{"formula": "B substituting for Si at the coincidence interface of Si-terminated CoSi2(111) with N-terminated WC-type TaN(0001)", "case": "one solute atom per 0.86 nm², matched at 7:12 surface cells, rotated by 10.9°, TaN strained by -2.2% and -2.2%", "xc": "RPBE", "remark": "the same calculation in r2SCAN missed its lab check; an idealized interface, with no sites tried inside the TaN; a lower structure may exist; the clean interface may be only metastable; the conductor would break within itself first; the fracture surfaces are metastable", "Rice-Wang ΔW_sep per solute, solute retained on the cleaved CoSi2 surface (< 0 embrittling) [eV]": 0.41}
{"formula": "reaction Ru(CH3C(CH)C(CH2)CH3)* → Ru* + CH3C(CH)C(CH2)CH3* on Ru/Si-terminated CsCl-type RuSi(110)", "xc": "RPBE//rev-vdW-DF2", "remark": "a much lower path may exist; an earlier saddle may be higher; only an estimate, as no saddle converged", "E_a from the adsorbed reactant [eV]": 1.85}
{"formula": "a-InGaZnO (In:Ga:Zn = 2:3:1)", "case": "In atom (bonded to 5 O at 2.07 to 2.21 Å), melt-quench model no. 1, without defects", "xc": "LAK on r²SCAN geometries", "remark": "such values missed their lab check, which had only other elements; a learned potential made the glass", "¹¹⁵In C_Q [MHz]": -141}
{"formula": "CH3CCH on the mixed aluminum/cobalt-terminated CoAl (110) surface", "xc": "detailed balance with unit sticking on rev-vdW-DF2", "remark": "this method missed its lab check on binding energies", "log10 of the desorption rate constant in s⁻¹ at 200 °C": -12.9, "log10 of the desorption rate constant in s⁻¹ at 300 °C": -7.6, "log10 of the desorption rate constant in s⁻¹ at 400 °C": -3.9}
{"formula": "the gas-phase dissociative electron attachment e⁻ + SiF3(OiPr) → SiF3 + OiPr⁻", "xc": "r²SCAN-D4//ωB97X-D3(BJ)", "remark": "not checked against measurements", "thermodynamic threshold (T = 0 K) [eV]": 3.48}
{"formula": "Si0.5Ge0.5(100)-(2×1) slab whose dimer atoms each carry one H", "case": "O atom (in C5H13AlO; bonded to C and Al, and to Si of the surface) of reacted AlMe2(OiPr) (inserted into a surface Ge-Si bond), areal coverage of 0.82 per square nanometer", "xc": "HSE06 ΔSCF on r²SCAN+rVV10 geometries", "remark": "its lab check passed, but had no case like this; one random arrangement of the alloy; other products may be lower", "O 1s binding energy (referenced to the vacuum level of the adsorbate-free surface, calibrated to one measured line) [eV]": 537.64}
{"formula": "the gas-phase dissociation GeH3Cl⁺ → GeH3⁺ + Cl", "xc": "ωB97M-V//ωB97X-D3(BJ)", "remark": "not checked against measurements", "ΔE_diss(0 K) [eV]": 1.03}
{"formula": "the gas-phase abstraction Ir(MeCp)(cod) + CH3 → Ir(cyclo[CH2CH2CHCHCH2CHCHCH])(MeCp) + CH4", "case": "cod: 1,5-cyclooctadiene", "xc": "PBE0-D3(BJ)//ωB97X-D3(BJ)", "remark": "the same calculation in ωB97M-V missed its lab check on activation energies", "activation enthalpy at 298 K relative to the separated reactants on the doublet surface [kJ/mol]": 20.0}
{"formula": "amorphous In-Ga oxide (In:Ga = 3:1)", "case": "54 In atoms, defect-free, quenched sample 2", "xc": "LAK on r²SCAN geometries", "remark": "such values missed their lab check, which had only other elements; a learned potential made the glass", "¹¹⁵In C_Q magnitude averaged over all sites [MHz]": 217, "site-averaged magnitude of the ¹¹⁵In NMR quadrupolar coupling C_Q (20 sites with 5 O in the first coordination shell) [MHz]": 233, "site-averaged magnitude of the ¹¹⁵In NMR quadrupolar coupling C_Q (31 sites with 6 O in the first coordination shell) [MHz]": 197}
{"formula": "a 6-atom Ta cluster on bare Si(100), with buckled dimers (p(2×2))", "case": "unreacted with the surface", "xc": "PBEsol", "remark": "the same calculation in r2SCAN+rVV10 missed its lab check; an atom lies within the surface; a larger cell may hold a lower, longer shape; rests on an intact structure that is metastable against reacting with the surface; the flat form isn't level", "energy of the heaped or upright form less the flat-lying form [eV]": 0.31}
{"formula": "one N2 molecule on free-standing pristine monolayer 1H-MoS2", "xc": "r²SCAN+rVV10", "remark": "r2SCAN+rVV10 missed its lab check on the few such cases measured", "E_ads (physisorption, negative = bound) [eV]": -0.091}
{"formula": "gaseous bis(1-dimethylamino-2-methyl-2-propoxo)germanium (Ge(dmamp)2)", "case": "N atom (bonded to 3 C and Ge), in the isolated-molecule limit", "xc": "r²SCAN on r²SCAN+rVV10 geometries", "ground-state partial charge on N from Bader analysis [e]": -1.15, "N Bader charge (core-hole state, incl. hole charge) [e]": -1.15}
{"formula": "a free-standing (001) film of 6 cation layers cut from polar orthorhombic (Pca21) HfO2", "case": "polar axis c, 1×2 cell, with 2 × (OH⁻ added on the positive face and H⁺ added on the negative face), doped with 1 Zr for Hf per 52 Å² cell, dopants in the outermost cation layer at the polarization's negative face", "xc": "PBEsol on r²SCAN+rVV10 geometries", "remark": "not checked against measurements; sensitive to the arrangement of H", "vacuum-level offset of the doped film minus that of the undoped film (positively polarized surface relative to negatively polarized surface) [eV]": 0.02}
{"formula": "gaseous RhCp(CO)(PH3)⁺", "case": "doublet, cation of: carbonyl(cyclopentadienyl)(phosphine)rhodium", "xc": "ωB97X-D3(BJ)", "zero-point vibrational energy (ZPVE) [eV]": 3.325}
{"formula": "gaseous Ir(OMe)2", "case": "name: dimethoxoiridium", "xc": "binary-encounter-Bethe (BEB) theory on Hartree-Fock orbitals with an ωB97M-V threshold", "remark": "not checked against measurements; Hartree-Fock's electronic state may differ from DFT's; a ground state's spin is unsure", "Maxwellian-averaged ionization rate coefficient at an electron temperature of 2 eV [m³/s]": 3.9e-16, "Maxwellian-averaged ionization rate coefficient at an electron temperature of 3 eV [m³/s]": 2.8e-15, "Maxwellian-averaged ionization rate coefficient at an electron temperature of 5 eV [m³/s]": 1.7e-14, "Maxwellian-averaged ionization rate coefficient at an electron temperature of 10 eV [m³/s]": 9.1e-14}
{"formula": "Cu4Zr3Si4", "sg": "No. 71", "case": "crystal structure from r²SCAN, cell edges a, b, c in order of increasing length", "xc": "LAK + Boltzmann transport with a constant mean free path", "remark": "not checked against measurements", "orbital magnetoresistance with the field perpendicular to the current (three-axis average, field × mean free path = 100 T nm) [%]": 1.6, "orbital magnetoresistance with the field perpendicular to the current (three-axis average, field × mean free path = 1000 T nm) [%]": 46, "orbital LMR at B × MFP = 100 T nm (mean of three axes) [%]": 0.87, "orbital LMR at B × MFP = 1000 T nm (mean of three axes) [%]": 18}
{"formula": "monoclinic ZrO2", "case": "Rh substitutional on Zr, M_tot = 1 μ_B at q = -4, M_tot = 0 μ_B at q = -5, metastable state at q = -5", "xc": "r2SCAN", "remark": "one charge is never the lowest (negative U); it has rearranged away from the named sites; one charge would lose its carrier to a band; this method missed its lab check", "transition level (4-/5-) above E_v [eV]": 4.28, "transition level (4-/5-) below E_c [eV]": -0.12}
{"formula": "TiSi2", "sg": "No. 63", "case": "N substituting for Si in an off-center position, Si 4c site with nearest-neighbor Si at 2.51 Å", "xc": "LAK + defect scattering theory", "remark": "not checked against measurements; another form has nearly the same energy", "direction-averaged residual resistivity per atomic percent in the dilute limit [μΩ cm per at.%]": 105}
{"formula": "wurtzite Al0.67Sc0.33N co-doped with 4.17% C and 4.17% O on the anion sublattice", "case": "zero external stress, random alloy modelled by one Al32Sc16C2N44O2 SQS", "xc": "PBEsol", "remark": "the same calculation in r2SCAN+rVV10 missed its lab check", "kt2 (electromechanical coupling) [%]": 23.8}
{"formula": "AlN", "sg": "No. 186", "case": "wurtzite phase, strained uniaxially along the (11-20) normal, zero transverse strain", "xc": "r2SCAN", "volumetric strain at a tensile strain of 1.2% [%]": 1.2, "volumetric strain at a tensile strain of 3% [%]": 3.0, "volumetric strain at a tensile strain of 6% [%]": 6.0, "volumetric strain at a tensile strain of 9% [%]": 9.0, "volumetric strain at a tensile strain of 12% [%]": 12.0, "volumetric strain at a tensile strain of 15% [%]": 15.0}
{"formula": "β-Ga2O3(001) slab in vacuum (2 cation layers, bulk space group C2/m)", "case": "12.2 x 3.0 x 5.8 Å reference cell for hkl, uncovered surfaces", "xc": "r²SCAN+rVV10", "remark": "not checked against measurements; the film left that phase as it relaxed, and what it became depends on the search", "ECN of cation layer 1 from each surface, averaged over the two sides": 3.9}
{"formula": "N migration toward the Al/Sc-terminated (111) face of Al3Sc from just beneath it", "case": "N coverage 4.6 nm⁻² (4 per cell), least strongly bound atom, lowest-energy site at depth 2.15–4.3 Å → lowest-energy subsurface site at depth ≤ 2.15 Å, others stay on the surface", "xc": "rev-vdW-DF2", "remark": "not checked against measurements", "ZPE-uncorrected overall barrier [eV]": 1.05, "barrier zero-point correction ΔZPE [eV]": -0.02, "prefactor of the rate constant at 300 °C [s⁻¹]": 7.6e+12}
{"formula": "free-standing cubic (P-43m) HfO2(111) slab with 5 cation layers", "case": "each surface carrying 2 added H2O per 44 Å²", "xc": "r²SCAN on r²SCAN+rVV10 geometries", "remark": "the same calculation in r2SCAN+rVV10 missed its lab check; the film left that phase as it relaxed, and what it became depends on the search; the bare film was held to its symmetry", "E_ads per H2O on the clean slab (negative if exothermic) [eV]": -1.590}
{"formula": "anatase cell of 16 TiO2 units in which dysprosium replaces 2 of the titanium atoms and 1 oxygen atom is missing", "case": "lowest-energy configuration found, zero stress, space group P1, axes of the ideal anatase cell with a ≤ b", "xc": "r²SCAN+rVV10", "remark": "not checked against measurements; the anatase cell is probably only metastable; functionals disagree on whether it's polar; includes local shifts around the defects", "average a-axis polar displacement of titanium atoms [Å]": 0.007, "avg. Ti polar shift ∥ b [Å]": 0.009, "mean Ti polar displacement ⟨u_c⟩ [Å]": 0.012}
{"formula": "Al/Ti-terminated D022 Al3Ti(001) with a flat, clean surface", "case": "1×1 surface unit cell", "xc": "LAK + Boltzmann transport", "remark": "the same calculation in r2SCAN missed its lab check on pure metals", "diffusivity of surface scattering, 1 - p (0 if perfectly specular)": 0.117, "surface-scattering contribution to the resistivity–thickness product per surface, thick-film limit [μΩ cm nm]": 2.80, "degree of diffuse electron scattering 1 - p without relaxation (0 when purely specular)": 0.100, "(ρ_film − ρ_0)·t/2 for a thick film with two identical, totally diffuse surfaces [μΩ cm nm]": 23.98}
{"formula": "reaction SiFBrI(g) + e⁻ → SiFBr⁺(g) + I(g) + 2e⁻", "xc": "r²SCAN-D4//ωB97X-D3(BJ)", "remark": "not checked against measurements", "thermodynamic threshold (T = 0 K) [eV]": 11.24}
{"formula": "GaInZnO4", "sg": "No. 160", "case": "Na substitutional on Zn, dopant-favourable growth limit, (Δμ_Na, Δμ_Zn) = (-2.34, -2.18) eV with respect to the elements", "xc": "r²SCAN with HSE06 band edges", "remark": "not checked against measurements", "ΔE_f(q = +1) with the Fermi energy at the VBM [eV]": 2.60, "ΔE_f(q = -1) with the Fermi energy at the VBM [eV]": 3.27, "formation energy with the Fermi level at midgap [eV]": 1.75}
{"formula": "the gas-phase ion-pair formation e⁻ + TaCl4(OtBu) → TaCl3(OtBu)⁺ + Cl⁻ + e⁻", "xc": "B2GP-PLYP-D3(BJ)//ωB97X-D3(BJ)", "remark": "not checked against measurements", "thermodynamic threshold (T = 0 K) [eV]": 6.56}
{"formula": "stepped (0001) surface of 4H-SiC (bilayer step height), all other surface sites capped by H", "case": "reaction SiH2Cl2(g) → SiHCl2* + H* (dissociative adsorption; SiHCl2 goes to the C atom and H to the Si atom) at an atom of a step's edge and a top atom bonded to it (bare C and bare Si), cell cross-section 2.62 nm² parallel to the surface", "xc": "transition-state theory on rev-vdW-DF2//r²SCAN+rVV10", "remark": "r2SCAN+rVV10 missed its lab check on barriers", "log10 of the reaction rate per free site in s⁻¹ from the gas at 1 Torr and 1100 °C": 1.9, "log10 of the reaction rate per free site in s⁻¹ from the gas at 1 Torr and 1350 °C": 1.9, "log10 of the reaction rate per free site in s⁻¹ from the gas at 1 Torr and 1600 °C": 1.9, "log10 of the rate coefficient in s⁻¹ for crossing the barrier out of the adsorbed state at 1100 °C": 10.9, "log10 of the rate coefficient in s⁻¹ for crossing the barrier out of the adsorbed state at 1350 °C": 11.0, "log10 of the rate coefficient in s⁻¹ for crossing the barrier out of the adsorbed state at 1600 °C": 11.2}
{"formula": "α-cristobalite SiO2(101) with 4.9 single silanols per nm²", "case": "reaction O-Sn(NMe2)3* + OH → O-Sn(NMe2)2(NMeCH2)* + H2O (hydrogen abstraction by a radical; following O-H* + Sn(NMe2)4 → O-Sn(NMe2)3* + HNMe2; the grafted Sn is bonded to one O of the surface), 1.63 nm² cell", "xc": "rev-vdW-DF2//r²SCAN+rVV10", "remark": "not checked against measurements; depends on whether the radical takes a hydrogen bond; the surface has already gained unpaired spins", "E_a from the adsorbed state [eV]": 0.52, "overall kinetic barrier for reaction and desorption (largest cumulative climb between any state and a later one) [eV]": 0.75}
{"formula": "a-InGaZnO (In:Ga:Zn = 3:1:1)", "case": "O atom (bonded to 2 In and 2 Zn at 1.95 to 2.13 Å), melt-quench model no. 1, without defects", "xc": "r²SCAN with semicore states", "remark": "such values missed their lab check; a learned potential made the glass; the sign means little, as η is near 1", "oxygen-17 quadrupolar coupling C_Q [MHz]": 3.02}
{"formula": "Ba-doped m-Hf0.5Zr0.5O2 (P21/c), 6.25 cat% Ba, with 3.12% compensating O vacancies", "case": "ε_xx = ε_yy = +2% referred to the polar phase's (001) plane, this phase's own lowest-energy orientation, one SQS realization, Hf15Zr15Ba2O62", "xc": "LDA", "remark": "not checked against measurements", "mean static dielectric constant at fixed strain": 18.5, "static permittivity normal to the film at fixed strain, with its long axis in the film's plane and its twofold axis in the film's plane": 20.6, "mean electronic dielectric constant": 5.07, "minimum principal static dielectric constant (clamped, constant strain)": 15.8, "middle principal static relative permittivity at fixed strain": 19.1, "greatest principal value of the static relative permittivity tensor at zero strain change": 20.7}